DFT results

Calculations on a neutral Nb antisite on the vanadium site in rhombohedral Nb2VN3 (space group R32) (24-atom supercell) with vdW-DF-cx yield a N(E) within ~0.4 eV of EF of 0.175 states/eV per atom. Calculations on triclinic ordered HfS0.25SeTe0.75 (space group P1) with r²SCAN+D3(BJ) yield a cell parameter a of 3.808 Å, a cell length b of 6.596 Å and a unit-cell parameter c of 13.45 Å. With PET-OMAD-S (machine-learned potential), we obtain for a Ti-on-Sc substitution (site 1 of 3) in monoclinic Sc3Zr (space group C2/m) (1-in-24 replacement) a substitution energy E_sub of 0.23 eV. Calculations on tetragonal HfPd5Cu2 (space group I4/mmm) with hybrid DFT (HSE06) yield a N(E) within ~0.2 eV of EF of 0.187 states/eV per atom. Calculations on the (100) surface of K2MgGeS4 (space group C2) (10.6 Å film) with DFT (r2SCAN) yield a γ_surf of 0.35 J m-2. Calculations on a neutral interstitial O atom in tetragonal IrRh8 (space group I4/mmm) (27-atom supercell, Ir-rich conditions) with TM (remark: doubtful: it includes the strain energy of another functional's geometry) yield an E_form of 2.05 eV. With r²SCAN+D3(BJ), we obtain for a two-dimensional crystal of monoclinic W3S4Te2 (space group Cm) (1-layer slab) a cleavage energy of 0.48 J m-2. With hybrid DFT (HSE06), we obtain for a (11-20)-oriented hexagonal WMo2Ru3 surface (space group P-6m2) (8.2 Å thick) a N(E) within ~0.2 eV of EF of 0.625 states/eV per atom. With hybrid DFT (HSE06), we obtain for triclinic NiTa2F12 (space group P-1) a highest spin magnetic moment among all atomic sites of 1.811 μB. With DFT (r2SCAN), we obtain for a Bi-on-W substitution in hexagonal tungsten mononitride (space group P-6m2) (1-in-18 replacement) a substitution energy E_sub of 3.38 eV. Calculations on orthorhombic Cu2GeSe3 (space group Imm2) with HSE12 (remark: doubtful: the average over energy may be far from the value at the Fermi level itself, and can even change the other way) yield a N(E) within ~0.4 eV of EF of 0.020 states/eV per atom. With SCAN, we obtain for MoWCrPdN (space group Pmmm) a N(E) within ~0.4 eV of EF of 0.859 states/eV per atom.